Simulation summary

[WO2(C6H4O2)(OH)(H2O)]⁻ in aqueous solution, distorted octahedral, singlet, ligand bound by 2 phenolic O; ligand, in any protonation state: catecholate | B3LYP-D4/C-PCM with no outer waters | shortest bond length from W to the ligand's phenolic O 2.000 Å | longest bond length from W to the ligand's phenolic O 2.098 Å | shortest bond length from W to oxo 1.746 Å | longest bond length from W to oxo 1.756 Å | bond length from W to hydroxide 1.938 Å | bond length from W to water 2.502 Å